Compound & Symmetry & Functional & V/N [Å³/atom] \\
\hline
La2Mg2Co15 & #166 & DFT (r2SCAN) & 14 \\
Na2PbNiF8 & #65 & r²SCAN+U & 14 \\